Calculated properties

| formula | space group | system | functional | remark | ¹¹⁵In isotropic hyperfine constant [MHz] | anisotropic ¹¹⁵In hyperfine interaction constant b (A∥ = a + 2b) [MHz] |
|---|---|---|---|---|---|---|
| bixbyite In2O3 | - | N(O)-Ge(In) complex, charge +3, spin 1/2, on the In site with 6 O at a mean 2.19 Å, about C1 symmetry, nucleus: In with 6 O at 2.11 to 2.30 Å, 3.21 Å from the atom with the most spin | DD-PBE0 on HSE06 geometries | the isotropic part lacks core polarization | 65.5 | 7.18 |
| ZnGaInO4 | P2/m | N(i), Ga and Zn ordered in rows, charge +1, spin 1, about Cs symmetry, nucleus: In with 6 O at 2.10 to 2.31 Å, 2.95 Å from the atom with the most spin | r2SCAN on HSE06 geometries | this charge is never the stable one; the isotropic part lacks core polarization | 26.9 | 3.70 |